Compound; Case; Theory; Remark; Result
an O vacancy near the interface of amorphous Al2O3 on amorphous InGaZnO4; 2.5 Å into the amorphous InGaZnO4 from interface 2, at a site bonded to 1 Ga + 2 In + 1 Zn; HSE; "one site in one model; a metastable level; a nearby site is lower; a lower state of another sort isn't counted; not converged with the cell's size; this method missed its lab check"; "transition level above valence band of amorphous InGaZnO4 (+1/0) 1.22 eV; transition level below conduction band of amorphous InGaZnO4 (+1/0) 1.40 eV; transition level above valence band of amorphous Al2O3 (+1/0) 1.12 eV; transition level below conduction band of amorphous Al2O3 (+1/0) 4.32 eV"
defect complex V_O + 2 H near the heterointerface of an amorphous SiO2 film on amorphous InGaZnO4; 6.4 Å into the amorphous InGaZnO4 from interface 1; TASK; "one site in one model; one charge is only metastable; the passivant doesn't stay bonded at the defect; includes a wider rearrangement of the stack; an unsure charge correction; its depth differs with its charge; the same calculation in HSE06 missed its lab check"; transition level above valence band of amorphous InGaZnO4 (+4/+3) 3.53 eV